Computed values

LAK on r2SCAN geometries predicts that an O atom (neighbours In at 2.16 Å (which has 6 O), Zn at 2.21 Å (5 O), In at 2.24 Å (4 O), In at 2.25 Å (6 O); 3.24 Å from the defect) at an O vacancy holding one H (charge 0; as H on metal; the missing O was bonded to 1 In, 1 Ga and 1 Zn; nearest metals Ga at 1.7 Å, Zn at 2.2 Å, In at 2.6 Å, Zn at 3.1 Å and Zn at 3.5 Å) in amorphous InGaZnO4 of low density (5.53 g/cm³) (remark: a learned potential made the glass; this form is never the stable one in HSE06) has a net s spin on the atom (in its PAW sphere) of 0.006 electrons and a net p spin on the atom (in its PAW sphere) of 0.063 electrons.